Computed values

CdI (10-13) (P-3m1) by r2SCAN+D4 (remark: perhaps lowered by a distortion) → γ_surf 0.19 J m⁻²
KAgCl3 (R-3c) by r2SCAN+rVV10 → formation energy from the elements -1.32 eV atom⁻¹
C8Cs5 (R-3m) by r2SCAN+rVV10 → density ρ 2.40 g/cc, energy above the convex hull of competing phases 23 meV per atom, E_coh 5.08 eV atom⁻¹, Fermi-level density of states 0.53 per eV per atom
CoCuHf2 (Fm-3m) by r²SCAN → total magnetic moment per atom 0.12 μB per atom